α-cristobalite SiO₂(101) with 4.9 Q3 silanols (single Si-OH) per nm², reaction O-H* + VCl4 → O-VCl3* + HCl (first ligand exchange), in-plane supercell area 1.63 nm²
functional: transition-state theory on r2SCAN+rVV10
remark: this method missed its lab check on barriers
log10 of the rate constant of crossing the barrier in s⁻¹ (from the adsorbed state, 300 °C): 7.8
log10 of the rate constant of crossing the barrier in s⁻¹ (from the adsorbed state, 400 °C): 8.4